Calculated properties

hexagonal WRuB4 (space group #187) by r2SCAN → magnetic moment 0.00 μB/atom
TaW2MoTcO15 (space group P-1) by r2SCAN → formation energy -2.19 eV/atom
Pt2InGaAl (space group P3m1) by r2SCAN+rVV10 → magnetic moment 0.00 μB/atom
hexagonal ScZr7Al6(10-11) surface (space group #187) by r2SCAN → surface energy 1.87 J/m2
NiNb3F18 (space group P-3c1), (10-10) surface by r2SCAN+rVV10 (remark: the crystal distorts in a learned potential) → semilocal electron affinity 8.51 eV, semilocal ionisation energy 9.64 eV
cubic SrBr2 (strontium dibromide) (space group #205), (211) slab by r2SCAN+rVV10 (remark: perhaps lowered by a distortion) → surface energy 0.34 J/m2
orthorhombic ZrRh2(001) surface (space group #62) by the study of adsorption in HSE06+D4 (starting from r2SCAN's structures) → adsorption energy of H by HSE06+D4 -1.08 eV, adsorption energy of OH by HSE06+D4 -1.13 eV, adsorption energy of H less that of OH by HSE06+D4 0.04 eV
ZrRu2Si2 (space group I4/mmm) by r2SCAN → formation energy -0.84 eV/atom
RhSnSb (space group F-43m), (111) surface by r2SCAN → surface energy 0.56 J/m2
cubic Li3IrH6 (space group #229) by r2SCAN → volume 13.7 Å³/atom
trigonal Bi5NiPd10Te7(0001) surface (space group #156), ISPIN = 1 by r2SCAN → surface energy 0.17 J/m2
TaMoC (space group P4/nmm) by r2SCAN → density 12.44 g/cm³, energy above competing phases 3 meV/atom, cohesive energy 7.53 eV/atom, states at Fermi level 0.56 per eV per atom
triclinic Cs2Sb2TeS3 (space group #2) by r2SCAN+rVV10 → formation energy -0.82 eV/atom
rhombohedral SnBiSb2 (space group #160) by r2SCAN+rVV10 → volume 31.2 Å³/atom
orthorhombic CO2 (carbon dioxide) (space group #64) by HSE06 → calculated least direct gap 9.05 eV
cubic LiBaSrOsO6(211) surface (space group #216) by r2SCAN → surface energy 0.86 J/m2
orthorhombic BiGaO4 (space group #65) by r2SCAN → magnetic moment 0.00 μB/atom
HgCd3Ta4O14 (space group R-3m) by HSE06 → formation energy -2.25 eV/atom
rhombohedral ScAlV2O6 (space group #146) by HSE06 → formation energy -3.06 eV/atom
cubic PrOs4As12 (space group #204) by r2SCAN (remark: 4f moments left out) → magnetic moment 0.00 μB/atom
monoclinic PbS (lead sulphide) (space group #12) by r2SCAN+rVV10 → density 6.52 g/cm³, energy above competing phases 73 meV/atom, cohesive energy 3.67 eV/atom [observed: PbS (Fm-3m): cohesive energy 574.2 kJ/mol (298 K); PbS (phase not stated): density 7500 kg/m³ (cubic)]
orthorhombic Hf2V2WO12 (space group #60) by r2SCAN → formation energy -2.93 eV/atom
monoclinic K2ZnZrSe3S (space group #8) by r2SCAN+rVV10 → volume 25.4 Å³/atom
NiIr2 (space group Immm) by r2SCAN → formation energy -0.01 eV/atom
orthorhombic HfNb2C2 (space group #71) by r2SCAN → magnetic moment 0.00 μB/atom
trigonal Ti6GaC5Sb (space group #156), face: (0 1 5) by PBEsol → share of the equilibrium shape on {015} 33 %
monoclinic Al32AsP31 (space group #6) by HSE06 → calculated least direct gap 2.08 eV
tetragonal ThAu2InAl (space group #129) by r2SCAN → shear modulus 43 GPa, Young's modulus 115 GPa
rhombohedral Cu3Mg16O19 (space group #148) by r2SCAN+U → bulk modulus 168 GPa
monoclinic Cs3TlW2S8 (space group #7) by r2SCAN+rVV10 → formation energy -1.06 eV/atom
trigonal Ti4Al2C3 (space group #164) by r2SCAN → bulk modulus 161 GPa
CoSbSe (space group Pbca) by HSE06 → calculated band gap 1.09 eV